Calculated properties

crystal	space group	case	functional	remark	result
C-type Y2O3	-	vacant yttrium site, Y site in a shell of 6 O, mean radius 2.28 Å, charge states -1 and -2 with net moments of 0 μB and 1 μB respectively, the -2 state being metastable	HSE06	one charge is never the lowest (negative U); a lower electronic state was found; from an extrapolated curve; such values missed their lab check	relaxation energy (charge -2, from the geometry of charge -1) 4.49 eV
low-cristobalite SiO2(101) carrying 4.9 NH2 per 100 Å²	-	reaction N-H* + MgCp2 → N-Mg(C5H5)* + CpH (first ligand exchange), 1.63 nm² supercell	HSE06-D3(BJ)//r2SCAN+rVV10	not checked against measurements; a ligand has slipped in that state; the surface is metastable, as it has a lower form	adsorption energy before reaction (negative if bound) -1.13 eV
α-Al2O3	-	aluminum-site yttrium paired with aluminum-site magnesium, charge +2, spin 3/2, about C1 symmetry, nucleus: Al with 6 O at 1.83 to 2.00 Å, 1.89 Å from the atom with the most spin	PBEsol on HSE06 geometries	-	quadrupole coupling eQVzz/h of ²⁷Al -2.75 MHz; net spin on the atom (in its Voronoi cell) -0.005 electrons
monoclinic HfO2	P21/c	Si on Hf's site next to W on Hf's site, in its lowest form at each charge	HSE06	not checked against measurements	change in formation energy at a hydrostatic volume change of -1.5% (charge +2, Fermi level at the valence band top) -142 meV; change in formation energy at a hydrostatic volume change of +1.5% (charge +2, Fermi level at the valence band top) 103 meV; change in formation energy at -2% biaxial strain in the (001) plane (charge +2, Fermi level at the valence band top) -609 meV; change in formation energy at +2% biaxial strain in the (001) plane (charge +2, Fermi level at the valence band top) 200 meV; change in formation energy at -1% strain under uniaxial stress along [100] (charge +2, Fermi level at the valence band top) -83 meV; change in formation energy at +1% strain under uniaxial stress along [100] (charge +2, Fermi level at the valence band top) 72 meV
indium gallium oxide (amorphous, 1 In per 2 Ga)	-	O atom (bonded to 3 Ga at 1.82 to 2.01 Å), non-defective cell, melt-quench realization 5	HSE06 on r2SCAN geometries	such values missed their lab check; a learned potential made the glass	quadrupole coupling C_Q of ¹⁷O 4.65 MHz
surface reaction HCOOH* → HCO* + OH* on Rh(111) precovered with 1.9 (EtCp)/nm²	-	surface cell area 1.57 nm²	harmonic transition-state theory on RPBE//rev-vdW-DF2	-	log10 of the backward rate constant in s⁻¹ (300 °C, per site at unit coverages) 11.4
regular (non-defect) O atom near the HfO2-on-Si(001) interface	-	0.0 Å into the Si from interface 1, the upper (001) face of Si against HfO2, total charge +1, reaction: H in a bond of the channel → H on the interface's O	r2SCAN + harmonic transition-state theory	one path at one site in one model; an end point may not be fully relaxed; only H's modes are counted; no tunnelling; not checked against measurements	kinetic isotope effect on the forward rate, hydrogen over deuterium (at 125 °C) 2.4; kinetic isotope effect on the forward rate, hydrogen over deuterium (at 400 °C) 1.8
the reaction AlI* + H* → Al* + HI* on Al/Cu-terminated θ-CuAl2(101)	-	-	harmonic transition-state theory on optB88-vdW//rev-vdW-DF2	the same calculation in rev-vdW-DF2 missed its lab check on barriers; only an estimate, as no saddle converged	log10 of the forward rate constant in s⁻¹ (200 °C, per site at unit coverages) -5.5; log10 of the forward rate constant in s⁻¹ (300 °C, per site at unit coverages) -2.1; log10 of the forward rate constant in s⁻¹ (400 °C, per site at unit coverages) 0.2; log10 of the backward rate constant in s⁻¹ (300 °C, per site at unit coverages) 10.2
clean Ge(001)-2×1	-	reaction GeH3SiH3(g) → GeH3* + SiH3* (dissociative adsorption; the two halves go to facing atoms of two dimer rows) at whichever two nearby dimer atoms give the lowest path (bare Ge and bare Ge), 2.56 nm² cell	transition-state theory on RPBE//r2SCAN+rVV10	r2SCAN+rVV10 missed its lab check on barriers	log10 of the rate of crossing the barrier in s⁻¹ (from the gas at 1 Torr, per free site, 300 °C) -7.7; log10 of the rate of crossing the barrier in s⁻¹ (from the gas at 1 Torr, per free site, 400 °C) -6.3; log10 of the rate of crossing the barrier in s⁻¹ (from the gas at 1 Torr, per free site, 500 °C) -5.3
interstitial H in amorphous In-Ge oxide (In:Ge = 5:1)	-	mean over samples	r²SCAN	a learned potential made the glass; not checked against measurements; the RPA puts such levels lower in energy	transition level below conduction band (+1/-1, between each charge's most stable site, counting only the hydride at -1) -1.37 eV
4H-SiC	-	oxygen at an interstitial site paired with the carbon self-interstitial, overall spin moment 0 μB when the defect charge is 0, 1 μB when it is -1, metastable arrangement when it is 0	HSE06	-	mass-weighted displacement ΔQ between the charge states (0/-1) 0.79 amu^½ Å; largest displacement of an atom between the charge states (0/-1) 0.07 Å
gaseous MnCl2	-	name: manganese dichloride	binary-encounter-Bethe (BEB) theory on G0W0 levels//ωB97X-D3(BJ)	not checked against measurements	total electron-impact ionization cross section at 12 eV 0.0878 Å²; total electron-impact ionization cross section at 15 eV 1.59 Å²; total electron-impact ionization cross section at 20 eV 4.09 Å²; total electron-impact ionization cross section at 30 eV 7.25 Å²; total electron-impact ionization cross section at 50 eV 9.72 Å²; total electron-impact ionization cross section at 70 eV 10.2 Å²
Ru	P63/mmc, hexagonal	cleavage along a (0001) plane doped with Mn at Ru sites, Mn areal density 3.95 nm⁻², i.e. 1 per 4 in-plane primitive cells, uncharged cell, interlayer spacing 2.13 Å at the cut	PBEsol on rescaled r2SCAN geometries	not checked against measurements	change in the rigid work of separation per Mn atom (from the pure crystal's) -0.19 eV; peak traction (in rigid separation, estimated at r2SCAN's peak opening) 40.9 GPa; relative change in the peak traction (from the pure crystal's, estimated at r2SCAN's peak opening) -2.9 %
In_i in amorphous W2C	-	optimized from starting points in the largest free-volume pockets, avg. over sites	PBEsol on r2SCAN geometries	the same calculation in r2SCAN missed its lab check; a learned potential made the glass; an estimate, as the glass settled further at some sites; single hops understate the barrier to diffusion	solution energy at the easiest hop's saddle (against bulk In) 4.60 eV
amorphous InGaZnO4 (cooled at 270 K/ps)	-	O atom (bonded to 1 In, 1 Ga and 1 Zn; 2.46 Å from the defect) at an O vacancy with one H 2.3 Å away (charge -1; as H on metal; the missing O was bonded to 2 In and 2 Zn; the metals nearest to the vacant site are Zn at 1.6 Å, In at 1.8 Å, Zn at 1.9 Å, In at 2.3 Å and Ga at 3.4 Å)	r²SCAN	not checked against measurements; a learned potential made the glass; it may ionize in a larger cell; metals trap two of the electrons, and in HSE06 such forms are almost never as stable as charge +1; without the cell's charged background, about 0.2 eV higher per unit of positive charge; with the core hole its sign may differ	initial-state O 1s binding-energy shift (relative to its element's mean in the defect-free film) -0.66 eV; initial-state O 1s binding-energy shift (relative to the same atom without the defect) -0.49 eV
thermal ALD of Co on Co(0001) from Co(iPr-amd)2, then O3	-	doses: 10 Pa for 2 s then 100 Pa for 10 s, with 5 s purges, iPr-amd: N,N'-diisopropylacetamidinate	a mean-field microkinetic model on r2SCAN+rVV10//rev-vdW-DF2 (worse than guessing on published processes)	this model missed its lab check; the growth of metal is probably false, as such processes give oxides; the precursor already loosens a ligand as it lands; the model has no sink for the precursor's carbon, so any that stays limits growth; the precursor may be bound too weakly, as this method favours another spin; saturation is unsure, as dense layers rebuild the surface	lowest temperature of the ALD window (scanned from 50 to 400 °C) 325 °C